crystal & system & theory & remark & mean nearest-neighbour distance of carbon [Å] & magnitude of the C off-centring from the lattice site [Å] & average first-nearest-neighbor (1NN) distance at the host site prior to substitution [Å] \\
\hline
BP (F-43m) with 3.12% of the B atoms replaced by C (1.3×10²¹ cm⁻³) & neutral dopants in a periodic supercell, lattice constants fixed at the undoped r2SCAN values, -43m site symmetry & r2SCAN meta-GGA & not checked against measurements & 1.939 & 0.00 & 1.964 \\